Simulation summary

Compound; Space group; Method; Result
Al3Ga3Os4Ru5Si9; P-1, no. 2; r2SCAN; mean atomic volume 14.1 Å3/atom
rubidium zinc antimonide (Rb4Zn9Sb14); C2/c, no. 15; HSE06; density 5.35 g/cc
Al2MgGeN4; Pmn21, no. 31; r2SCAN+rVV10; ΔHf -1.23 eV atom⁻¹
InSe; P-6m2; HSE06+D3; net magnetization 0.00 μB per atom